{"compound": "trigonal SrMg₂(PO₄)₂", "space_group": "P-3", "method": "r2SCAN", "Fröhlich effective mass for holes [m0]": 7.6, "electron Fröhlich mass [m0]": 0.51}
{"compound": "Cs2Pt3Se4", "space_group": "Fmmm", "system": "electrons", "method": "HSE06+SOC", "maximum S²σ/τ at 300 K [×10¹⁰ W/(m K² s)]": 22, "maximum S²σ/τ at 600 K [×10¹⁰ W/(m K² s)]": 39, "maximum S²σ/τ at 900 K [×10¹⁰ W/(m K² s)]": 44}